First-principles data

r2SCAN+U predicts that NiAlTeO6 (space group #7) has a maximum longitudinal piezoelectric constant e_33 of 0.36 C/m², a piezoelectric charge coefficient d_33 along the direction of its maximum of 2.4 pC/N, a largest shear piezoelectric strain constant of 4.4 pC/N, a hydrostatic piezoelectric charge coefficient of 1.3 pC/N and a highest e31,f of a substrate-clamped film of 0.55 C/m².
r2SCANh gives the radium strontium zirconium oxide RaSrZr2O6 (space group #123) a theoretical direct gap E_g^dir of 4.93 eV, a theoretical E_g (with SOC) of 4.63 eV, a theoretical density of 6.70 g/cm3 and a decomposition energy (negative if stable) of 24 meV per atom.
r2SCAN predicts that Mg2SnSiN4 (space group #82) has a shear modulus G of 84 GPa and an elastic modulus of 214 GPa.
an independent-particle absorption spectrum (r2SCAN, shifted to HSE06's gap) predicts that the copper beryllium gallium selenide CuBe2GaSe4 (space group #82) has a theoretical absorption onset offset E_onset − E_g of 0.07 eV.